Calculated properties

Task: estimate the PBEsol ΔSCF on r2SCAN geometries result for a W atom (bonded to 10 W at 2.64 to 3.25 Å and 1 Hf at 2.70 Å; in the electrode's outer plane) in a stack of amorphous HfO2 between W(110) electrodes (remark: atoms' shifts narrowly missed their lab check; one small model of the interface; the stack has a lower, rebuilt form).
Answer: W 4f7/2 binding energy relative to the Fermi level, calibrated to one measured line 30.60 eV, W 4f core-level shift relative to the mean binding energy inside the electrode -0.54 eV, initial-state component of the tungsten 4f chemical shift from the mean peak position inside the electrode -0.47 eV and final-state contribution to the W 4f core-level shift relative to the mean line inside the electrode -0.07 eV

Q: What does HSE06 on r2SCAN geometries give for an O atom (bonded to 3 In and 1 Zn at 2.09 to 2.21 Å) in amorphous In-Ga-Zn oxide (In:Ga:Zn = 10:1:1) (defect-free, quenched sample 1) (remark: such values missed their lab check; a learned potential made the glass)?
A: The nuclear quadrupole coupling constant C_Q of ¹⁷O is 2.33 MHz.

Task: estimate the r2SCAN+rVV10 result for the reaction Ge2H6(g) → GeH3* + GeH3* (dissociative adsorption) at the two atoms of the upper terrace's last dimer (bare Si and bare Si) on H-covered Si(001)-(2×1) with rebonded SB step edges, apart from the reacting sites (4.73 nm² cell).
Answer: TS bond distance Ge-Si, shorter of the two bonds formed in the reaction 2.76 Å, distance between Ge and Si at the transition state, the longer of two bonds the reaction forms 3.06 Å, TS bond length of the Ge–Ge bond that is cleaved 2.56 Å and minimum possible magnitude of the imaginary frequency at the saddle point 192 cm-1

Task: estimate the optB88-vdW//rev-vdW-DF2 result for CH<sub>3</sub>CNHCH on Ru(10-15) (remark: the same calculation in rev-vdW-DF2 missed its lab check; some starts fell apart, so it may be short-lived).
Answer: formation energy (gas-phase references: CH<sub>4</sub>, NH<sub>3</sub>, H<sub>2</sub>) 2.20 eV